Task: estimate the DFT-HSE06 result for orthorhombic Hf3Co6B3Si2Ge [Fmm2, No. 42].
Answer: density of states within about 0.4 eV of the Fermi level 0.266 states/eV per atom and energy of mixing from HfCo2BSi and HfCo2BGe in the I4mm structure 3.054 meV/atom

Task: estimate the HSEsol result for Zr substituting for Ba (14-fold site) in Ba2Mg3Si4 [P-1] (1 in 8).
Answer: density of states within about 0.4 eV of the Fermi level 0.274 states/eV per atom